First-principles data

Crystal; Case; Theory; Remark; Orders of magnitude by which uptake on Ru(0001) is faster than on AlN at 150 °C; Orders of magnitude by which uptake on Ru(0001) is faster than on AlN at 250 °C; Orders of magnitude by which uptake on Ru(0001) is faster than on AlN at 350 °C
unterminated Ru(0001) versus AlN(0001) bearing three NH2 and one NH3 per four top-layer Al atoms (one on each atom); initial uptake of bis(ethylcyclopentadienyl)ruthenium with no inhibitor, at 10 Pa precursor; transition-state theory on rev-vdW-DF2//r2SCAN+rVV10 (no better than guessing on published processes); "this method missed its lab check on sticking probabilities; first steps on ideal surfaces, not a film's selectivity; this approach missed its lab check on selectivity; uptake on AlN may be too low; uptake on Ru(0001) may be too high"; 37.0; 30.8; 26.5